MgCoP4O12 (C2/c) by r2SCAN+U -> rms vibrational amplitude of magnesium along a single axis at T = 298 K 0.080 Å, rms vibrational amplitude of cobalt along a single axis at T = 298 K 0.076 Å, rms vibrational amplitude of phosphorus along a single axis at T = 298 K 0.073 Å, rms vibrational amplitude of oxygen along a single axis at T = 298 K 0.099 Å
CaPd(CO3)2 (R-3) by r²SCAN -> rms vibrational amplitude of calcium along a single axis at T = 298 K 0.089 Å, rms vibrational amplitude of palladium along a single axis at T = 298 K 0.079 Å, rms vibrational amplitude of carbon along a single axis at T = 298 K 0.086 Å, rms vibrational amplitude of oxygen along a single axis at T = 298 K 0.105 Å
SrSc2F8 (C2/m) by r²SCAN -> rms vibrational amplitude of strontium along a single axis at T = 298 K 0.092 Å, rms vibrational amplitude of scandium along a single axis at T = 298 K 0.072 Å, rms vibrational amplitude of fluorine along a single axis at T = 298 K 0.098 Å
Ca3CrN3 (Cmcm) by r²SCAN -> rms vibrational amplitude of calcium along a single axis at T = 298 K 0.080 Å, rms vibrational amplitude of chromium along a single axis at T = 298 K 0.065 Å, rms vibrational amplitude of nitrogen along a single axis at T = 298 K 0.084 Å
BiGeF7 (P21) by r²SCAN -> rms vibrational amplitude of bismuth along a single axis at T = 298 K 0.083 Å, rms vibrational amplitude of germanium along a single axis at T = 298 K 0.079 Å, rms vibrational amplitude of fluorine along a single axis at T = 298 K 0.128 Å
Ca3Rh2Ge3O12 (Ia-3d) by r²SCAN -> rms vibrational amplitude of calcium along a single axis at T = 298 K 0.078 Å, rms vibrational amplitude of rhodium along a single axis at T = 298 K 0.054 Å, rms vibrational amplitude of germanium along a single axis at T = 298 K 0.060 Å, rms vibrational amplitude of oxygen along a single axis at T = 298 K 0.076 Å
Sr3CrN3 (P63/m) by r²SCAN -> rms vibrational amplitude of strontium along a single axis at T = 298 K 0.092 Å, rms vibrational amplitude of chromium along a single axis at T = 298 K 0.078 Å, rms vibrational amplitude of nitrogen along a single axis at T = 298 K 0.097 Å
GdRuO4 (P-1) by r²SCAN -> rms vibrational amplitude of gadolinium along a single axis at T = 298 K 0.070 Å, rms vibrational amplitude of ruthenium along a single axis at T = 298 K 0.056 Å, rms vibrational amplitude of oxygen along a single axis at T = 298 K 0.081 Å
Tl3BS3 (P21/m) by r²SCAN -> rms vibrational amplitude of thallium along a single axis at T = 298 K 0.208 Å, rms vibrational amplitude of boron along a single axis at T = 298 K 0.161 Å, rms vibrational amplitude of sulfur along a single axis at T = 298 K 0.189 Å
SrCo2(PO4)2 (P-1) by r2SCAN+U -> rms vibrational amplitude of strontium along a single axis at T = 298 K 0.092 Å, rms vibrational amplitude of cobalt along a single axis at T = 298 K 0.095 Å, rms vibrational amplitude of phosphorus along a single axis at T = 298 K 0.083 Å, rms vibrational amplitude of oxygen along a single axis at T = 298 K 0.110 Å
CaP4O11 (P21/c) by r²SCAN -> rms vibrational amplitude of calcium along a single axis at T = 298 K 0.096 Å, rms vibrational amplitude of phosphorus along a single axis at T = 298 K 0.098 Å, rms vibrational amplitude of oxygen along a single axis at T = 298 K 0.135 Å
Sr2HoMoO6 (P21/c) by r2SCAN+U -> rms vibrational amplitude of strontium along a single axis at T = 298 K 0.090 Å, rms vibrational amplitude of holmium along a single axis at T = 298 K 0.062 Å, rms vibrational amplitude of molybdenum along a single axis at T = 298 K 0.057 Å, rms vibrational amplitude of oxygen along a single axis at T = 298 K 0.093 Å